Calculated properties

Calculations on AlTi4CNO in Imm2, #44 with r²SCAN yield an electronic DOS in a window of about ±0.4 eV centered on the Fermi energy of 0.302 states/eV per atom and a ΔE_mix vs. P-6m2 Ti4AlC2O and P-6m2 Ti4AlN2O of -26.91 meV/atom.
Calculations on a neutral S interstitial in AuNbS3 in Cmcm (30-atom cell) with HSE yield an electronic DOS in a window of about ±0.4 eV centered on the Fermi energy of 0.115 states/eV per atom.
Calculations on RhIr in R-3m, #166 with r²SCAN yield an electronic DOS in a window of about ±0.4 eV centered on the Fermi energy of 1.109 states/eV per atom.
With HSE, we obtain for an In substitutional on Ga (8-fold site) in Ga9Ir2Y3 in C2/m, #12 (1 in every 18 substituted) an electronic DOS in a window of about ±0.4 eV centered on the Fermi energy of 0.212 states/eV per atom.